DFT results

[transition-state theory on HSE06-D3(BJ)//r²SCAN+rVV10] amorphous HfO2 with a surface F density of 6.7 nm⁻², reaction F* + HfCl4 → Cl* + HfFCl3 at a full inhibitor layer of aniline (bound by aniline → aniline*; 3.3 per nm²), 1.19 nm² cell, gas at 10 Pa (remark: not checked against measurements; from a constrained structure, not a true saddle; one patch of a glass that a learned potential made; the slab has a lower form; the top may be a constrained point on the way into the layer; with estimated vibrations): base-10 logarithm of the per-site net rate in s⁻¹ at 150 °C, assuming no competing reactions = 0.4, base-10 logarithm of the per-site net rate in s⁻¹ at 250 °C, assuming no competing reactions = 0.1, base-10 logarithm of the per-site net rate in s⁻¹ at 350 °C, assuming no competing reactions = 0.0